At the DD-RSH-CAM level, Re incorporated on the Ge sublattice (Re_Ge) in zincblende Ge0.5Si0.5 (No. 216) shows a distance from the Re atom to its nearest neighbour, Si (charge 0) of 2.35 Å and a displacement of the Re atom from the lattice site (charge 0) of 0.10 Å.